Computed values

Crystal & System & Functional & Remark & Quadrupole coupling C_Q of ⁶⁷Zn [MHz] \\
\hline
amorphous-phase InGaZnO4 & Zn atom (bonded to 4 O and 1 H; to 5 O without the defect; 1.68 Å from the defect) at interstitial H (charge -1; as H on metal; nearest metals Zn at 1.6 Å, Zn at 1.7 Å, In at 3.2 Å, In at 3.2 Å and Ga at 3.3 Å) & HSE06 on r2SCAN geometries & such values missed their lab check; a learned potential made the glass; usually not the lowest form at this charge & 17.3 \\